DFT results

We ran detailed balance with unit sticking on r²SCAN+rVV10//rev-vdW-DF2 on Al(CH3CH(CH2)CH3)2(Me-amd) adsorbed on Al-terminated RuAl(100) (Me-amd: N,N'-dimethylacetamidinate) (remark: the same calculation in rev-vdW-DF2 missed its lab check on binding energies) and found that its log10 k_des(200 °C) in s⁻¹ is 1.2, its log10 k_des(300 °C) in s⁻¹ is 4.7 and its log10 k_des(400 °C) in s⁻¹ is 7.1.